Simulation summary

According to r²SCAN+rVV10, vanadium diselenide (VSe2) (space group P-3m1, no. 164) (on the lattice of SnSe2) (remark: doubtful) has a mean Fermi velocity of 1.736 10⁵ m/s. According to PBE, InGaNSb (space group R3m) (+2% biaxial strain in the (0001) plane, other dimensions held) (remark: doubtful) has a mean Fermi velocity of 4.392 10⁵ m/s and an energy relative to the unstrained cell of 7.283 meV/atom. At the PBEsol level, rock salt yttrium antimonide (space group Fm-3m, no. 225) shows a mean Fermi velocity of 7.353 10⁵ m/s. According to PW91, CeMg (space group Pm-3m, no. 221) has a mean Fermi velocity of 0.813 10⁵ m/s. According to vdW-DF-C09, ordered Hf0.5Zr0.5N (space group P-6m2, no. 187) (+2.25% biaxial strain in the (10-10) plane, other dimensions held) (remark: doubtful) has a mean Fermi velocity of 4.679 10⁵ m/s. At the PBEsol level, Cd3In (space group Immm, no. 71) (+1.6% uniaxial strain along [100]) (remark: doubtful) shows a mean Fermi velocity of 11.98 10⁵ m/s and an energy relative to the unstrained cell of 1.709 meV/atom. According to PBEsol, ZrNbMo2 (space group P2/m, no. 10) (remark: doubtful) has a mean Fermi velocity of 4.446 10⁵ m/s. According to SCC-DFTB (tight binding), 4H-silver (+1.5% shear strain between [0001] and [11-20]) has a mean Fermi velocity of 11.23 10⁵ m/s, an energy relative to the unstrained cell of 0.123 meV/atom and a shear stress of 0.136 GPa.